Compound; Space group; Functional; Result
TlCuZrS3; Cmcm, #63; r2SCAN; "C44 11.4 GPa; C55 35.6 GPa; C66 22.3 GPa"
ScMo2Al; P4mm, #99; r2SCAN; "average net Bader charge per Sc atom 1.35 e; average net Bader charge per Mo atom -0.65 e; average net Bader charge per Al atom -0.05 e"
Cd2SnS4; I-4, #82; r2SCAN + SOC; "spin-orbit split-off energy 0.058 eV; energy separation of the spin-split valence bands 0.00 meV; CB spin splitting 0.00 meV"
C15H11Cl2NO4; P-1, #2; r2SCAN+rVV10; volume per atom 10.7 Å³ per atom
Sb2S3; C2/m; r2SCAN+rVV10; "⟨V_Bader⟩(Sb) 22.0 Å^3; ⟨V_Bader⟩(S) 27.8 Å^3"
LaYAg2Sn2; P3m1; r2SCAN; "volume-normalized absorption cross section of a small nanosphere in water (400–700 nm) 15 μm²/μm³; volume-normalized absorption cross section of a small nanosphere in water (700–1350 nm) 2.6 μm²/μm³"
BaPaNbO6; P-31c; r2SCAN; "5p-projected electron count per Ba site in the occupied bands 5.9; DOS-weighted average of E − E_VBM over occupied Ba 5p states -10.23 eV; 6d-projected electron count per Pa site in the occupied bands 1.6; DOS-weighted average of E − E_VBM over occupied Pa 6d states -2.93 eV; 5f-projected electron count per Pa site in the occupied bands 1.5; DOS-weighted average of E − E_VBM over occupied Pa 5f states -1.44 eV"
CaNiSi2O6 clinopyroxene; -; r2SCAN+U; mean Ni spin moment together with the spin it induces in its surroundings 2 μB